{"compound": "monoclinic Ge2SSe3", "space_group": "C2", "method": "r²SCAN", "energy of formation [eV/atom]": -0.3}
{"compound": "wurtzite lanthanum nitride", "method": "r²SCANh", "calculated smallest direct gap [eV]": 2.435}
{"compound": "tetragonal LiNaTeO4", "space_group": "I-4", "method": "PBEsol+D3", "remark": "doubtful: it relaxed to a cell whose proportions differ from the given one's by over 8%", "volume [Å³/atom]": 16}
{"compound": "tetragonal cesium lead bromide", "space_group": "I4/mcm", "method": "revM06", "calculated smallest direct gap [eV]": 4.103}
{"compound": "cubic SnZrBa2O6", "space_group": "Fm-3m", "method": "PET-OMat-S (machine-learned potential)", "volume [Å³/atom]": 15}
{"compound": "cubic AlRu2Ta", "space_group": "Fm-3m", "system": "on the lattice of TaCo2Al", "method": "BEEF-vdW", "lowest optical phonon at the zone centre (negative if imaginary) [cm⁻¹]": 216.8}
{"compound": "Co5NiPt3", "space_group": "P31m", "method": "SOGGA11", "density of states within about 0.4 eV of the Fermi level [states/eV per atom]": 1.173, "spin polarisation near the Fermi level [%]": -62.98, "largest spin moment on one atom [μB]": 1.824, "energy of mixing from Ni2Pt and Co2Pt in the P-3m1 structure [meV/atom]": -2.069}
{"compound": "BaSnWO6", "space_group": "P312", "method": "HSE", "calculated band gap [eV]": 4.0}